(110) ordered Ge₀.₇₅Si₀.₂₅ surface [C2/m, #12], 3.8 Å film, hydrogen-capped by DFT (PBEsol) → distance between the film's outermost nuclei other than H 3.985 Å, shortest distance between two atoms other than H 2.342 Å
(110) zinc-blende Sn₀.₅Ge₀.₅ surface, 10.8 Å film, hydrogen-capped by DFT (PBEsol) → distance between the film's outermost nuclei other than H 8.558 Å, shortest distance between two atoms other than H 2.623 Å
(110) ordered Ge₀.₂₅Si₀.₇₅ surface [Pmma, #51], 4.1 Å film, hydrogen-capped by r2SCAN meta-GGA → distance between the film's outermost nuclei other than H 2.605 Å, shortest distance between two atoms other than H 2.334 Å
(001) ordered Si₀.₅Ge₀.₅ surface [C2/c, #15], 5.6 Å film, hydrogen-capped by DFT (PBEsol) → distance between the film's outermost nuclei other than H 4.010 Å, shortest distance between two atoms other than H 2.337 Å
(111) diamond cubic elemental silicon surface, 6.3 Å film, hydrogen-capped by DFT (PBEsol) → distance between the film's outermost nuclei other than H 3.866 Å, shortest distance between two atoms other than H 2.346 Å
(100) ordered Sn₀.₂₅Si₀.₇₅ surface [Pmn2₁, #31], 10.1 Å film, hydrogen-capped by r2SCAN meta-GGA → distance between the film's outermost nuclei other than H 8.266 Å, shortest distance between two atoms other than H 2.341 Å
(001) diamond-cubic germanium surface [Fd3̄m, #227], 7.2 Å film, hydrogen-capped by DFT (PBE) → distance between the film's outermost nuclei other than H 5.650 Å, shortest distance between two atoms other than H 2.471 Å
2H-SiC [P63mc], (10-10) surface, 10.6 Å film, hydrogen-capped by DFT-LDA → distance between the film's outermost nuclei other than H 8.778 Å, shortest distance between two atoms other than H 1.859 Å